{"formula": "cubic PBr4Cl", "sg": "P-43m, No. 215", "xc": "r2SCAN+rVV10", "volume [Å³ per atom]": 33.7}
{"formula": "monoclinic Zn3PI2Br", "sg": "Pm, No. 6", "xc": "HSEsol", "volume [Å³ per atom]": 27.9}
{"formula": "cubic LiPt3O4", "sg": "P-43n, No. 218", "case": "spin-restricted", "xc": "r²SCAN", "volume [Å³ per atom]": 11.2}
{"formula": "Li3SbS3", "sg": "R3c", "xc": "r2SCAN+rVV10", "volume [Å³ per atom]": 19.5}